DFT results

formula & case & functional & WBI(Ta–O_carboxyl) & Wiberg bond order between tantalum and the ligand's amine nitrogen & Ta–O(oxo) WBI & WBO(Ta–OH) & WBI(Ta–OH₂) \\
\hline
[TaO(C$_{2}$H$_{4}$NO$_{2}$)(OH)$_{2}$(H$_{2}$O)] in aqueous solution & distorted octahedral, singlet, ligand bound by 1 amine N and 1 carboxyl O; ligand, in any protonation state: glycinate & ωB97M-V/SMD//B3LYP-D4 with no outer waters & 0.51 & 0.37 & 1.74 & 0.86 & 0.20 \\